Computed values

## Al4PAsSb2 (Pm)
PBEsol results
volume per atom: 25.2 Å³/atom